DFT results

Compound	Symmetry	Case	Method	Remark	Result
sapphire (aluminum oxide)	-	substitutional hafnium impurity at the aluminum site paired with a substitutional nitrogen impurity at the oxygen site, defect charge 0, C1 point symmetry	RPBE at r2SCAN's lattice	the structure may be metastable in r2SCAN	average distance between the defect N atom and 2 neighboring Al atoms 1.847 angstrom
CuAu-type In₀.₅Ga₀.₅As	-	substitutional antimony impurity at the arsenic site paired with an arsenic vacancy, chemically ordered alloy, most stable configuration on the diffusion path	DFT-HSE06	a rival form or path lies close; not checked against measurements	Ω_rel for q = +1 with EF at the valence-band maximum 3.8 Å^3; ΔV_rel (q = +1, EF = EC) 20.4 Å^3
gas-phase electron–CF₂BrCF₂Br collision process yielding the CF₂BrCF₂⁺ fragment ion, a neutral Br atom and 2 free electrons	-	parent molecule: 1,2-dibromotetrafluoroethane	r2SCAN-D4//ωB97X-D3(BJ)	-	0 K thermochemical limit for the reaction 11.50 eV
amorphous In-Ga-Zn-O (In:Ga:Zn = 1:4:1)	-	O atom (bonded to 3 Ga; 2.83 Å from the defect) at an O vacancy holding one H (charge +1; as H on metal; the missing O was bonded to 3 Ga; nearest metals Ga at 1.8 Å, Ga at 2.0 Å, Ga at 2.1 Å, Ga at 2.8 Å and Ga at 3.4 Å)	DFT-r2SCAN	not checked against measurements; a learned potential made the glass; without the cell's charged background, about 0.2 eV higher per unit of positive charge; with the core hole its sign may differ	ΔEB(O 1s, initial state) with respect to the pristine-film O average 0.31 eV; initial-state oxygen 1s core-electron binding energy minus that of the same atom without the defect 0.09 eV
β-Ga₂O₃(100) slab in vacuum (6 cation layers, bulk space group C2/m)	-	indexed on a 12.2 × 3.0 × 5.8 Å cell, 2×1 cell, with 1 × (O added as a peroxide) on each face per 35 Å² cell	r2SCAN+rVV10	not checked against measurements; the k-mesh can miss a band edge	mean ionization potential (IP) of the top and bottom surfaces 6.98 eV; EA (average of both surfaces) 4.83 eV; computed energy band gap (counting any surface states) 2.14 eV
hydroxylated monoclinic HfO2(-111), with 2.3 terminal OH and 2.3 bridging OH per nm²	-	O atom (in C2H6HfO2; bonded to C and Hf) of the adsorbed product of the step O-H* + O-Hf(OMe)3* → (O)2Hf(OMe)2* + MeOH (earlier: Hf(OMe)4 monomer binds at O-H and loses OMe as MeOH), coverage 0.76 per nm²	r2SCAN ΔSCF on r2SCAN+rVV10 geometries	its lab check passed, but had no case like this; the product may have lower forms	EB(O 1s) (adsorbate-free surface E_vac = 0, calibrated to one experimental line) 536.67 eV; EB(O 1s) − EB(substrate O 1s) 1.47 eV; initial-state component of the O 1s binding energy shift with respect to the substrate line 0.38 eV; final-state relaxation term in BE(O 1s) − BE(substrate O 1s) 1.09 eV
Si(111), each top Si atom capped by one H, after adsorption of 3.5 HCl nm⁻²	-	removal of one surface atom as SiCl2(g), 1.15 nm² supercell	r2SCAN+rVV10	not checked against measurements; a rebuilt layer, which a real surface needn't reach; an upper bound	energy cost of removal at the easiest site found, with any ligands abstracted from the surface 2.02 eV
gaseous aniline	-	-	ωB97M-V//ωB97X-D3(BJ)	-	C 2p character of the orbital vacated on vertical ionization 69 %; N 2p character of the orbital vacated on vertical ionization 28 %; RMS radius of the orbital vacated by vertical ionization 2.0 angstrom
amorphous InGaZnO4 (cooled at 3 K/ps)	-	O atom (of a hydroxyl; neighbours Zn at 2.13 Å (which has 4 O), In at 2.20 Å (6 O), In at 2.20 Å (5 O); H at 0.980 Å; 0.98 Å from the defect) at an O vacancy holding two H (charge +2; as one H on metal and a hydroxyl; the missing O was bonded to 2 In and 1 Ga; nearest metals Ga at 1.9 Å, In at 2.0 Å, In at 2.3 Å, Ga at 3.3 Å and Zn at 3.6 Å)	DFT-r2SCAN	such values missed their lab check; a learned potential made the glass	¹⁷O NMR quadrupolar coupling parameter C_Q -5.61 MHz; EFG asymmetry parameter η 0.48
molybdenum (Mo)	Im-3m	free-standing 1.12 nm thick (110) film, slab of 5 atomic layers, ordered F adlayer (7.1 atoms/nm²) on the top surface, 300 K, transport along [001]	RPBE on rescaled r2SCAN geometries	not checked against measurements	ballistic-limit G/W 15.0 G₀/nm; ballistic conductance per unit cross-sectional area 1.03 ×10¹⁵ S/m²; specific ballistic conductance (G/A) divided by its bulk value 0.829; electrical conductivity normalized to the bulk value for the same constant relaxation time 0.631; G_bal/G_bal,clean along the same crystal direction 0.757
AlN(10-10) passivated with OH on Al and H on N, one on each top-layer atom	-	reaction O-H* + HfCl4 → O-HfCl3* + HCl (first ligand exchange), 0.93 nm² supercell	transition-state theory on ωB97M-V//r2SCAN+rVV10	r2SCAN+rVV10 missed its lab check on barriers; a lower path may exist	log k (base 10, s⁻¹) referenced to the adsorbed state, T = 100 °C -6.1; log k (base 10, s⁻¹) referenced to the adsorbed state, T = 200 °C -2.1; log k (base 10, s⁻¹) referenced to the adsorbed state, T = 300 °C 0.5; log k (base 10, s⁻¹) referenced to the adsorbed state, T = 400 °C 2.3
gaseous C2F3I	-	name: trifluoroiodoethylene	CCSD(T)//ωB97X-D3(BJ)	not checked against measurements	AEA 0.95 eV; vertical detachment energy of the anion 2.43 eV
niobium metal (Nb)	Im-3m	substitutional phosphorus dopant	DFT-r2SCAN	not checked against measurements	site energy of P relative to its most favourable site, E_f − E_f,min 0.00 eV
the gas-phase dissociative ionization e⁻ + SiH2(OMe2) → SiH(OMe2)⁺ + H + 2 e⁻	-	-	r2SCAN-D4//ωB97X-D3(BJ)	not checked against measurements	0 K thermochemical limit for the reaction 9.30 eV
α-cristobalite SiO2(101) with 4.9 single silanols per nm²	-	gain peak (mostly the symmetric C-H stretch of CH3 bonded to C) in the infrared difference spectrum (after less before, reacting groups only, field normal to the surface, 20 cm-1 line width) of the step O-H* + Hf(MeCp)2Me(OMe) → O-Hf(MeCp)2(OMe)* + CH4, 1.6 nm² cell	r2SCAN+rVV10	not checked against measurements; the product may have lower forms	IR intensity gained per cell (single-line equivalent at equal height) 3.0 km/mol
interstitial H in amorphous In-Zn oxide (In:Zn = 1:3)	-	153-atom sample no. 1	HSE06 + transition-state theory with r2SCAN prefactors	a learned potential made the glass; the activation energy is too high, to judge by measurements	Ea(D) of the defect (q = +1, 100–400 °C) 1.13 eV; log10 of the frequency factor D0 for diffusion in cm²/s, charge +1, 100–400 °C -1.4
the gas-phase reaction [AlH2F]2 → 2 AlH2F	-	-	CCSD(T)//PBE0-D3(BJ)	not checked against measurements	dissociation enthalpy (T = 298 K) 184.4 kJ/mol
wurtzite gallium(III) nitride	-	substitutional fluorine impurity at the nitrogen site paired with a hydrogen interstitial, ground-state structure at each charge state q	DFT-HSE06	the pair may not be bound; not checked against measurements	Ω_rel for q = +3 with EF at the valence-band maximum 13.4 Å^3; ΔV_rel (q = +3, EF = EC) 31.7 Å^3; change in formation energy per unit tensile biaxial strain in the (001) plane for charge state +3 with the Fermi level at the valence band maximum -318 meV/%; lowest slope of formation energy vs. tensile strain among defect orientations, uniaxial stress along [100], charge +3, Fermi level at the valence band maximum -126 meV/%; maximum strain derivative of the defect formation energy over orientations, uniaxial tension along [100], charge state +3, Fermi level at the VBM -93 meV/%
titanium aluminide (TiAl)	P4/mmm	interstitial boron (Bᵢ) diffusion, in the (001) plane, where transport is slowest	PBEsol + harmonic transition-state theory on rescaled r2SCAN geometries and vibrations	not checked against measurements; run without spin, though r2SCAN would give the crystal moments	base-10 logarithm of the diffusivity D (m²/s) at 100 °C -34.5; base-10 logarithm of the diffusivity D (m²/s) at 400 °C -21.5; base-10 logarithm of the diffusivity D (m²/s) at 800 °C -15.5; activation energy for diffusion from the Arrhenius slope at 400 °C 2.16 eV; base-10 logarithm of the Arrhenius prefactor for diffusion in m²/s at 400 °C -5.4
clean ruthenium (0001) surface	-	reaction Hf(NMe2)4 → C8H23HfN4* + H* (by C-H scission; Hf(NMe2)4 = tetrakis(dimethylamido)hafnium) at a full inhibitor layer of butylphosphonic acid (bound by BuPO3H2 → PC4H10O3* + ½ H2; 5.7 per nm²), less one molecule per cell,, in-plane cell area 1.57 nm², pressure of the gas 10 Pa	transition-state theory on rev-vdW-DF2//r2SCAN+rVV10	not checked against measurements; from a constrained structure, not a true saddle; the final products' energy is unknown; the reference layer relaxed to a lower form; with estimated vibrations	log10(net TOF / s⁻¹) at 150 °C, without competing reactions -54.3; log10(net TOF / s⁻¹) at 250 °C, without competing reactions -45.2; log10(net TOF / s⁻¹) at 350 °C, without competing reactions -39.0
ScAl	Pm-3m	interstitial chlorine (Clᵢ) diffusion, HCl and H₂ partial pressures of 1 bar each, dilute-solution approximation, compound formation neglected	r2SCAN + harmonic transition-state theory	not checked against measurements	log10 P (permeability in atoms/m/s, T = 100 °C) -26.5; log10 P (permeability in atoms/m/s, T = 400 °C) -6.9; log10 P (permeability in atoms/m/s, T = 800 °C) 2.3
gas-phase dissociation GeMeI → GeMe + I	-	-	CCSD(T)//ωB97X-D3(BJ)	not checked against measurements	bond cleavage energy at 0 K 2.83 eV
hafnon (hafnium orthosilicate)	-	substitutional indium impurity at the hafnium site	DFT-r2SCAN	-	unpaired-spin count for q = 0 1; unpaired-spin count for q = -1 0.0
reaction [Cr(H₂O)₆]³⁺ + CH₂N₅⁻ ⇌ [Cr(CH₃N₅)(OH)(H₂O)₄]²⁺ + H₂O in aqueous solution	-	ligand, in any protonation state: 5-aminotetrazolate	PBE0-D3(BJ)/SMD//B3LYP-D4 with 12 explicit outer waters	the same calculation in ωB97M-V/SMD missed its lab check; the method's mean absolute error on like measurements is 2.2 log units	log10 of the stability constant at 25 °C 5.3